DFT-PBEsol run on PtPdSi2 (P4mm), As substituting for Si (next to 4 Pd and 2 Pt), 1 in 16 finished: density of states within about 0.4 eV of the Fermi level = 0.265 states/eV per atom
DFT (r2SCAN) run on rhombohedral TlBPAs (R3m, no. 160), Ge_As, 7.69% Ge finished: density of states within about 0.4 eV of the Fermi level = 0.123 states/eV per atom
GFN1-xTB (tight binding) run on WTiMo2S8 (P-6m2), neutral H interstitial, 36-atom cell finished: density of states within about 0.4 eV of the Fermi level = 0.460 states/eV per atom
vdW-DF run on monoclinic HfSnS4 (C2/m, no. 12), Al_Sn, 25% Al (remark: doubtful) finished: density of states within about 0.4 eV of the Fermi level = 0.267 states/eV per atom
DFT (r2SCAN) run on B2 NiAl (Pm-3m, no. 221), Ga_Al, 1 in 16 finished: density of states within about 0.4 eV of the Fermi level = 0.432 states/eV per atom
DFT-PBE run on tetragonal Co2HfSi2 (I4/mmm, no. 139) finished: density of states within about 0.4 eV of the Fermi level = 0.534 states/eV per atom
DFT-PBEsol run on orthorhombic TaPt3 (Pmmn, no. 59), Zn_Pt (site 2 of 2), 4.17% Zn finished: density of states within about 0.4 eV of the Fermi level = 0.490 states/eV per atom
DFT (LDA) run on SbAs7 (Pm) finished: density of states within about 0.4 eV of the Fermi level = 0.164 states/eV per atom